Calculated properties

formula & space group & functional & lowest optical phonon at Γ (negative if imaginary) by a learned potential [cm⁻¹] & highest phonon at Γ without the LO shift by a learned potential [cm⁻¹] & lowest phonon among the waves that double the cell (negative if imaginary) by a learned potential [cm⁻¹] & most imaginary phonon (negative, or 0 if there is none) by a learned potential [cm⁻¹] & top of the phonon spectrum by a learned potential [cm⁻¹] \\
\hline
NO$_{2}$F (nitryl fluoride) & Pbcn & a learned potential, harmonic, on a structure that the potential relaxed and DFT didn't & -38 & 1835 & -32 & -38 & 1867 \\